Task: estimate the binary-encounter-Bethe (BEB) theory on G0W0 levels//ωB97X-D3(BJ) result for gaseous SeH(SiMe3) (name: hydrido(trimethylsilyl)selenium) (remark: not checked against measurements).
Answer: peak position of the electron-impact ionization cross section 64 eV

Q: What does optB88-vdW on rev-vdW-DF2 geometries give for an ordered monolayer of the phosphonic acid C18H39O3P (R-PO(OH)2 → RPO3H* + ½ H2, R = octadecyl) on pristine Ir(111) (packing density 4.49 molecules/nm², 2 per supercell) (remark: this kind of calculation missed its lab check; such changes were mostly too negative; noisy by about 0.05 eV; a proton has passed between the heads, so the equation gives their average form)?
A: The WF shift vs. uncoated substrate is -2.39 eV.

Task: estimate the PBE0-D3(BJ)//ωB97X-D3(BJ) result for the gas-phase dissociative ionization e⁻ + Nb(O)HEt2 → NbHEt2⁺ + O + 2 e⁻ (remark: not checked against measurements).
Answer: thermochemical threshold at 0 K 13.73 eV

Task: estimate the ωB97X-D3(BJ) result for gaseous Rh(C2H5)(EtCp)I.
Answer: molecular dipole moment 5.69 D

Task: estimate the RPBE result for Al diffusion along the Σ3(112)[1-10] symmetric tilt GB in fcc Cu (remark: the same calculation in r2SCAN missed its lab check).
Answer: E<sub>seg</sub> relative to the most stable bulk Cu site (negative = bound) -0.05 eV

Task: estimate the r2SCAN+rVV10 with PBEsol's Born charges and ε∞ result for a (111) superlattice of perovskite SrZrO3 and BaZrO3 (1 and 1 cation planes in turn, stress-free, space group Pmn21, pseudocubic axes a ≤ b ≤ c, single domain at 0 K and fixed strain) (remark: not checked against measurements; the cell is polar, so this may be a frozen ferroelectric's response).
Answer: orientationally averaged static dielectric constant 39.6, out-of-plane ε<sub>s</sub> 43.3, total (electronic + ionic) dielectric constant along a 39.1, zero-frequency dielectric constant for E ∥ b 39.9 and total (ionic + electronic) dielectric constant in the c direction 39.9

Q: What does DFT (PBEsol) give for the band of the rock of CH3 bonded to Si (mixed with the rock of CH3 bonded to Ru and Si; the higher in wavenumber of 2 such; one mode per cell) at the reacting site before the step SiMe3* → SiMe2* + Me* (earlier: SiMe3(NMe2) dissociates at its bond to NMe2) on bare Ru(0001) surface (cell covering 1.0 square nanometres) (remark: such values missed their lab check in r2SCAN+rVV10)?
A: The harm. freq. is 782 1/cm.

Q: What does PBE0-D3(BJ) on r2SCAN+rVV10 geometries give for the reaction La-O + CH3OH → La-OCH3 + H-O of one molecule with one La-O bond in a-La<sub>2</sub>Si<sub>2</sub>O<sub>7</sub> (reaction at one typical 2.51 Å bond, where the attacked La has 7 O ligands and the departing O binds 1 Si and 2 La at 97° and 136° to that bond) (remark: a learned potential made the glass)?
A: The calculated zone-centre energy gap of the cell prior to the molecule's arrival is 6.96 eV.

Task: estimate the PBEsol on HSE06 geometries result for titanium-site cobalt in tetragonal SrTiO<sub>3</sub> in I4/mcm (spin-1/2 center with charge 0 and roughly C1 symmetry) (remark: some of the distortion may be the host's own).
Answer: total spin-up minus spin-down population of the Co atoms 0.73 electrons, total spin-up minus spin-down population of the O atoms 0.28 electrons, total spin-up minus spin-down population of the Sr atoms 0.01 electrons and total spin-up minus spin-down population of the Ti atoms -0.02 electrons

Task: estimate the HSE06 on r2SCAN geometries result for an O atom (bonded to 3 In; 3.95 Å from the defect) at an O vacancy holding one H (charge -1; as H on metal; the missing O was bonded to 4 In; nearest metals In at 2.0 Å, In at 2.1 Å, In at 2.3 Å, In at 2.4 Å and In at 3.8 Å) in amorphous indium gallium oxide with an atomic In:Ga ratio of 1:1 (remark: such values missed their lab check; a learned potential made the glass; it may ionize in a larger cell; metals trap two of the electrons, and in HSE06 such forms are almost never as stable as charge +1).
Answer: ¹⁷O QCC (C_Q) 5.33 MHz

Task: estimate the BEEF-vdW on rev-vdW-DF2 geometries result for an ordered monolayer of the amine C6H7N (R-NH2 → RNH2*, R = phenyl) on clean rutile TiO<sub>2</sub>(110) (packing density 3.49 molecules/nm², 2 per supercell) (remark: not checked against measurements; sensitive to the slab's thickness).
Answer: SAM formation energy per molecule vs the unfunctionalized surface and gas-phase precursor (negative if exothermic) -0.99 eV

Task: estimate the hybrid DFT (HSE06) result for lanthanum-site boron in rhombohedral LaAlO<sub>3</sub> (remark: r2SCAN misplaces the host's 4f levels; a lower state may be missing; the host's gap may be too narrow).
Answer: (0/+1) donor level above the valence band 0.47 eV, (0/+1) donor level below the conduction band 5.01 eV, (-2/0) transition level above the valence band 5.06 eV and (-2/0) transition level below the conduction band 0.42 eV

Q: What does r2SCAN on r2SCAN+rVV10 geometries give for iron-doped 2H-WS<sub>2</sub> (P63/mmc) at a doping level of 7.7×10²⁰ atoms/cm³ (4.17% W-site substitution) (bulk layered crystal, neutral periodic doping, lattice not relaxed after doping (undoped r2SCAN+rVV10), site symmetry -6m2, without SOC) (remark: not checked against measurements; another form is close in energy, and other methods may prefer it; the valence band edge is ill-defined)?
A: The centroid of the majority-spin Fe d resonance in the valence band relative to E<sub>VBM</sub> is -0.24 eV, the bottom of the majority-spin Fe d level in the valence band (above the valence band edge) is -0.29 eV, the top of the Fe d level in the VB, majority spin, relative to the VBM is -0.18 eV, the occupancy of the spin-majority Fe-derived d level in the VB is 100 % and the share on Fe of the majority-spin Fe d level in the valence band is 30 %.

Task: estimate the PBEsol ΔSCF on r2SCAN+rVV10 geometries result for a C atom (in C3H9Si; bonded to 3 H and Si; one of 3 alike) of reacted SiMe3Cl (split into C3H9Si (on O) and Cl (on La)) on hydroxylated hexagonal La<sub>2</sub>O<sub>3</sub>(0001) (10.0 OH/nm²) (coverage 0.83 × 10¹⁴ cm⁻²) (remark: its lab check passed, but had no case like this; one of several forms of this termination; the surface is metastable, as it has a lower form; other products may be lower; a little less sure, as it converged slowly).
Answer: C 1s binding energy (referenced to the vacuum level of the adsorbate-free surface, calibrated to one measured line) 287.83 eV

Task: estimate the DFT (PBEsol) result for the band of the symmetric N-H stretch of NH2 bonded to Hf (3 modes per cell) at the reacting site after the step N-HfCl(NH2)2* + NH3 → N-Hf(NH2)3* + HCl (earlier: HfCl4 binds at N-H and loses Cl as HCl, then NH3 replaces the grafted group's Cl with NH2, releasing HCl (twice)) on (0001)-oriented β-Si<sub>3</sub>N<sub>4</sub> with 6.0 NH<sub>2</sub> and 6.0 NH surface species per nm² (cell covering 1.5 square nanometres) (remark: not checked against measurements; the product may have lower forms; rough, from few k-points).
Answer: in-plane infrared intensity I<sub>x</sub> + I<sub>y</sub> per cell 3.9 km/mol

Q: What does DFT (LDA) give for Hf<sub>0.5</sub>Zr<sub>0.5</sub>O<sub>2</sub>:Ba (Pca2₁, 6.25% cation-site substitution, 3.12% of O sites vacant for charge balance) ((111) film, 0% biaxial strain, Hf<sub>15</sub>Zr<sub>15</sub>Ba<sub>2</sub>O<sub>62</sub> SQS cell, single domain, axis 1 = long axis, axis 3 ∥ P (fluorite reference)) (remark: not checked against measurements)?
A: The stiffness coefficient C44 is 86 GPa, the stiffness coefficient C55 is 84 GPa and the stiffness coefficient C66 is 108 GPa.